When Ba<sub>2</sub>Pd<sub>6</sub>GaAs in R-3m, No. 166 (ε_[0001] = -1.5%, uniaxial) is calculated with r2SCAN+rVV10, the elastic strain energy is 1.113 meV per atom and the uniaxial normal stress (compression negative) is -1.059 GPa.
When Sc<sub>3</sub>Cd<sub>2</sub>In in P4/mmm, No. 123 (biaxially strained by -1.2% in the (100) plane) is calculated with PET-OMat-S (machine-learned potential), the elastic strain energy is 1.059 meV per atom and the average in-plane stress (σ<sub>xx</sub> + σ<sub>yy</sub>)/2 (tensile > 0) is -0.623 GPa.
We ran GGA-PBEsol on Ca<sub>4</sub>GeTe<sub>2</sub>S<sub>3</sub> in C2, No. 5 (ε_[100] = -0.8%, uniaxial) and found that its elastic strain energy is 0.423 meV per atom and its uniaxial normal stress (compression negative) is -0.657 GPa.
When Ga3AlN3P in R3m (-1.5% biaxial strain in the (0001) plane, other dimensions held) is calculated with GGA-PBEsol, the elastic strain energy is 7.340 meV per atom and the average in-plane stress (σ<sub>xx</sub> + σ<sub>yy</sub>)/2 (tensile > 0) is -6.022 GPa.
We ran PET-OMat-S (machine-learned potential) on UCoGa<sub>5</sub> in P4/mmm, No. 123 (ε_[001] = +1%, uniaxial) and found that its elastic strain energy is 0.755 meV per atom and its uniaxial normal stress (compression negative) is 1.373 GPa.
When Mg<sub>2</sub>CrTaN<sub>4</sub> in P2/m, No. 10 (ε_[100] = -1.5%, uniaxial) is calculated with SevenNet-0 (machine-learned potential), the elastic strain energy is 1.795 meV per atom and the uniaxial normal stress (compression negative) is -3.666 GPa.
We ran EAM (force field) on Ag<sub>9</sub>Cu in P4/m, No. 83 (biaxially strained by -1.5% in the (100) plane) and found that its elastic strain energy is 2.689 meV per atom and its average in-plane stress (σ<sub>xx</sub> + σ<sub>yy</sub>)/2 (tensile > 0) is -1.789 GPa.
When Ga<sub>4</sub>As<sub>3</sub>Bi in P-43m, No. 215 (+1.5% [001]/[110] shear strain) is calculated with GGA-PBEsol (remark: doubtful: the k-mesh, or the interpolation on it, may be too coarse), the elastic strain energy is 0.553 meV per atom and the shear stress τ is 0.560 GPa.